| formula | symmetry | system | method | band gap in RPBE [eV] | expt. |
|---|---|---|---|---|---|
| RbLuHfO4 | Pmc21 | compare: mixture | RPBE | 4.05 | - |
| TaNbS2Cl6 | No. 2 | compare: mixture | RPBE | 1.84 | - |
| BaTiO3 | No. 36 | compare: structure | RPBE | 3.09 | BaTiO3 (tetragonal, P4mm): band gap = 3.2 eV (approximate) |
| CaFeF5 | No. 15 | compare: mixture | RPBE | 1.46 | - |
| IrAl3 | No. 194 | compare: elements | RPBE | 0.00 | - |
| Ag3Mg8Al3S14 | P21 | compare: mixture | RPBE | 2.61 | - |
| δ-Ni3Sb | - | compare: mixture | RPBE | 0.00 | - |
| In2Sn7 | No. 166 | compare: mixture | RPBE | 0.00 | - |
| Na3La3Mo20S46 | No. 1 | compare: mixture | RPBE | 0.55 | - |